Within DFT (PBEsol), ordered Ga0.5Al0.5As0.5P0.5 (space group No. 6) is found to have a static dielectric constant of 12.4.

fluorite-type magnesium fluoride (space group No. 225) was studied in DFT (PBEsol), where its static dielectric constant equals 9.5. In the lab, MgF2 (P42/mnm) shows a static permittivity of 5.5.